Simulation summary

formula	space group	system	theory	remark	result
adsorbed HCOO on the iridium (111) surface already bearing 1.9 methylcyclopentadienyl groups per square nanometer	-	1.61 nm² surface supercell	RPBE//rev-vdW-DF2	the same calculation in rev-vdW-DF2 missed its lab check on clean surfaces	formation energy (against H2O(g), CH4(g) and H2(g)) 2.25 eV
O_i defect in amorphous Ga-Zn oxide, cation ratio Ga:Zn = 1:2	-	peroxide site, distances for charge 0: r(Zn–O_a) = 1.92, 2.08 Å, r(Ga–O_b) = 1.88 Å, r(Zn–O_b) = 2.03 Å, EC − EF = 0, ref. ½O2	DD-PBE0	a learned potential made the glass; not checked against measurements, and a related check on crystals missed; one site in one model; includes a lasting rearrangement of the glass	formation energy (charge -2) -2.79 eV
perovskite phase of CaTiO3	-	(001)-oriented film under +1% epitaxial strain, P1 symmetry, pseudocubic axes a ≤ b, monodomain at 0 K and fixed strain	PBEsol	the same calculation in r2SCAN+rVV10 missed its lab check; functionals disagree on how polar it is; the cell is polar, so this may be a frozen ferroelectric's response; r2SCAN+rVV10 overestimates undoped CaTiO3's permittivity	permittivity between fields of ±1 MV/cm (normal to the film) 140; polarization induced by 1 MV/cm (normal to the film, in the stiffer sense) 11.64 μC/cm²; energy density stored at 1 MV/cm (normal to the film, in the stiffer sense) 5.23 J/cm³
pristine monoclinic HfO2(001)	-	surface O atom (bonded to 2 Hf, and to Si of the adsorbate; 0.1 Å above the adsorbate-free surface's top heavy atom) beside reacted SiMe3Cl (split into C3H9Si (on O) and Cl (on Hf)), adsorbed at a surface density of 0.95 × 10¹⁴ per cm²	HSE06 ΔSCF on r²SCAN+rVV10 geometries	its lab check passed, but had no case like this; the surface is metastable, as it has a lower form; other products may be lower	core-level O 1s binding energy (from the vacuum level of the adsorbate-free surface, calibrated to one measured line) 536.71 eV; core-level O 1s binding-energy shift (relative to the substrate's own line) 0.67 eV
N on S's site in free-standing monolayer 1T-PtS2	-	-	rev-vdW-DF2	not checked against measurements	formation energy when neutral (from N2 gas and α-S) 2.98 eV
gas-phase dissociation MgCp2⁺ → MgCp⁺ + Cp	-	-	ωB97M-V//ωB97X-D3(BJ)	not checked against measurements	dissociation energy at 0 K 1.97 eV
Pca2_1 HfO2 with 12.5 cat.% Al filling consecutive cation layers one by one along the a axis and compensating V_O on 3.12% of O sites	-	no applied stress, Hf28Al4O62 model cell, single-domain crystal, axis convention: 1 the longest axis, 3 parallel to P on the fluorite-referenced branch	r²SCAN	not checked against measurements; the polar phase is strongly distorted; uncertain, as one strain is very soft	piezoelectric constant d33 -4.3 pm/V; piezoelectric constant d31 -10.1 pm/V; piezoelectric constant d32 0.0 pm/V; piezoelectric constant d15 -7.2 pm/V; piezoelectric constant d24 6.6 pm/V
Si3Ge (P-4m2) doped to a level of 3.8×10²⁰/cm³ by replacing 3.12% of its Ge with P	-	periodically doped ordered alloy, neutral impurities, r2SCAN cell parameters from before doping, excluding SOC	HSE06 on r²SCAN geometries	not checked against measurements	number of free electrons per dopant 1; computed band gap of the undoped host 0.905 eV
the reaction CH2CN* → CH2* + CN* on Ni-terminated δ-Ni2Si(100) (axes b < a < c)	-	-	harmonic transition-state theory on rev-vdW-DF2	this method missed its lab check on barriers	log10 of the forward rate constant in s⁻¹ (200 °C) 1.8; log10 of the forward rate constant in s⁻¹ (300 °C) 3.6; log10 of the forward rate constant in s⁻¹ (400 °C) 4.9; log10 of the backward rate constant in s⁻¹ (300 °C, per site at unit coverages) 6.5
an adlayer of NO on Cu(111)	-	0.9 nm² cell	r²SCAN+rVV10//rev-vdW-DF2	-	mean adsorption energy per adsorbate (negative if bound) (1.1 per nm²) -1.30 eV; mean adsorption energy per adsorbate (negative if bound) (4.4 per nm²) -1.36 eV; mean adsorption energy per adsorbate (negative if bound) (6.7 per nm²) -1.32 eV; mean adsorption energy per adsorbate (negative if bound) (8.9 per nm²) -1.32 eV; mean adsorption energy per adsorbate (negative if bound) (11.1 per nm²) -1.27 eV; mean adsorption energy per adsorbate (negative if bound) (13.3 per nm²) -1.21 eV
gaseous CH2SiH3	-	name: silylmethyl radical	binary-encounter-Bethe (BEB) theory on Hartree-Fock orbitals with an ωB97M-V threshold	not checked against measurements	electron energy at the peak of the ionization cross section 66 eV
decomposition of adsorbed CC(O)CHCO to adsorbed CHC(C)O and adsorbed CO on the Rh(211) surface	-	-	rev-vdW-DF2	not checked against measurements	reaction energy (each species adsorbed separately) -0.79 eV
wurtzite aluminum nitride	-	Mo replacing Al (MoAl), growth conditions chosen to minimise the dopant's formation energy, chemical potentials of 0 eV (Mo) and -2.17 eV (Al) referenced to the elements	r²SCAN with HSE06 band edges	an unsure finite-size correction; not checked against measurements	formation energy with Fermi level at valence band top (charge +3) -3.38 eV; formation energy with Fermi level at valence band top (charge -3) 19.67 eV
bare monoclinic ZrO2(-111)	-	surface Zr atom (bonded to 6 O; 1.4 Å below the surface's top heavy atom; one of 9 alike)	r²SCAN+rVV10	-	shortest bond length Zr-O 2.06 Å; longest bond length Zr-O 2.16 Å
gas-phase abstraction pathway from SiH2Cl2 + CH3 to SiHCl2 + CH4	-	-	r²SCAN-D4//ωB97X-D3(BJ)	-	reaction enthalpy at 298 K -55.7 kJ/mol
In-Ga-Zn oxide (amorphous, 5:1:3 metal atomic ratio)	-	O atom (bonded to 1 In, 1 Ga and 2 Zn; 2.81 Å from the defect) at interstitial H (charge -1; as a hydroxyl; nearest metals Ga at 2.4 Å, Ga at 2.6 Å, Zn at 2.6 Å, In at 2.7 Å and In at 2.8 Å)	r²SCAN	not checked against measurements; a learned potential made the glass; it may ionize in a larger cell; metals trap two of the electrons, and in HSE06 such forms are almost never as stable as charge +1; includes a lasting rearrangement of the glass; without the cell's charged background, about 0.2 eV higher per unit of positive charge; with the core hole its sign may differ	initial-state O 1s binding-energy shift (relative to its element's mean in the defect-free film) 0.37 eV; initial-state O 1s binding-energy shift (relative to the same atom without the defect) 0.32 eV
the third transition state in the aqueous cleavage of the Si-N bond of Si(NH2)2F-NHSiH3 (a cluster model of silicon nitride) by acid hydrolysis with H3O⁺	-	6 further explicit waters, etchant at 1 mol/L, associative path; at this point: 2 H transfers	B3LYP-D4/C-PCM	-	Si-N distance (bond to the leaving group) 1.721 Å; magnitude of the imaginary frequency 882 cm-1
Co at the Σ3 (111)[1-10] symmetric tilt grain boundary in bcc Nb	-	one solute atom per 0.76 nm²	r²SCAN	only its sign was checked against measurements; a lower structure of the clean boundary exists; the host has moments that may be an artifact	Rice-Wang change in the work of separation per solute atom (negative if embrittling) (solute at its most stable site on either fracture surface) 0.41 eV; change in the work of separation per area (solute at its most stable site on either fracture surface) 0.09 J/m²
ordered In0.125Al0.875N	Cm, #8	interstitial Co (Co_{i}), alloy with an ordered atomic arrangement	HSE06	a lower state may be missing; less sure for a partly filled d or f shell; the host's gap may be too narrow; this method missed its lab check	transition level above valence band (+3/+2) 0.46 eV; transition level below conduction band (+3/+2) 4.09 eV; transition level above valence band (+2/+1) 1.45 eV; transition level below conduction band (+2/+1) 3.10 eV; transition level above valence band (+1/0) 3.93 eV; transition level below conduction band (+1/0) 0.62 eV
a-Si3N4 with an areal density of 4.3 per nm² for NH2 and 4.3 per nm² for NH	-	reaction N-H* + MoO2Cl2 → N-MoO2Cl* + HCl at a full inhibitor layer of pivalic acid (bound by tBuCOOH + NH2* → C5H9O2* + NH3; 3.4 per nm²), 1.16 nm² surface unit cell	HSE06-D3(BJ)//r²SCAN+rVV10	not checked against measurements; from a constrained structure, not a true saddle; its edge-sharing tetrahedra may be unusually reactive; one patch of a glass that a learned potential made; the slab has a lower form	transition-state energy (relative to the separated reactants) 2.98 eV; activation barrier (from the adsorbed state) 3.38 eV
gas-phase reaction Sr(acnac)2 → Sr(acnac) + acnac	-	acnac: 4-methylamino-3-penten-2-onato	a collision-limit estimate on PBE0-D3(BJ)	not checked against measurements	log10 of an upper bound on the high-pressure rate constant in s⁻¹ (200 °C) -26.5; log10 of an upper bound on the high-pressure rate constant in s⁻¹ (300 °C) -18.4; log10 of an upper bound on the high-pressure rate constant in s⁻¹ (400 °C) -12.6
bare Ru(0001)	-	C atom (in CO; bonded to O, and to 3 Ru of the surface) of reacted RuCpEt(CO)2 (split into C8H10ORu (on Ru) and CO (on Ru)), coverage 0.99 per nm²	r²SCAN ΔSCF on r²SCAN+rVV10 geometries	not checked against measurements; other products may be lower	core-level C 1s binding-energy shift (relative to C bonded to O and Ru in gaseous RuCpEt(CO)2, after adding the adsorbate-free surface's work function) -2.72 eV; initial-state part of the C 1s shift (relative to C bonded to O and Ru in gaseous RuCpEt(CO)2, after adding the adsorbate-free surface's work function) 0.36 eV; final-state (screening) part of the C 1s shift (relative to C bonded to O and Ru in gaseous RuCpEt(CO)2, after adding the adsorbate-free surface's work function) -3.08 eV
IGZO	P2/m, #10	O–Al defect pair (O_{i}–Al_{Ga}), ordered cations, ground-state configuration in each charge state	HSE06	the supercell may bias an open shell's anisotropy; not checked against measurements	change in formation energy at a hydrostatic volume change of -1.5% (charge +1, Fermi level at the valence band top) 173 meV; change in formation energy at a hydrostatic volume change of +1.5% (charge +1, Fermi level at the valence band top) -170 meV; change in formation energy at -2% biaxial strain in the (001) plane (charge +1, Fermi level at the valence band top) -211 meV; change in formation energy at +2% biaxial strain in the (001) plane (charge +1, Fermi level at the valence band top) 197 meV; change in formation energy at -1% strain under uniaxial stress along [100] (charge +1, Fermi level at the valence band top) -11 meV; change in formation energy at +1% strain under uniaxial stress along [100] (charge +1, Fermi level at the valence band top) 10 meV
gaseous Ru(SiH3)Cp	-	-	r²SCAN-D4//ωB97X-D3(BJ)	-	energy of the triplet relative to the singlet 46.3 kJ/mol